First-principles data

Within GGA-PBEsol, the band of the O-H stretch of weakly hydrogen-bonded OH bonded to Si (the highest in wavenumber of 3 such; 2 modes per cell) at the reacting site after the step Hf-O-H* + ZrCl4 → Hf-O-ZrCl3* + HCl (earlier: HfCl4 binds at O-H and loses Cl as HCl, then H2O replaces the grafted group's Cl with OH, releasing HCl (three times)) on α-cristobalite SiO2(101) with 4.9 single silanols per nm² (1.6 nm² cell) (remark: the product may have lower forms) is found to have an average interatomic distance in the bonds that stretch of 0.978 Å.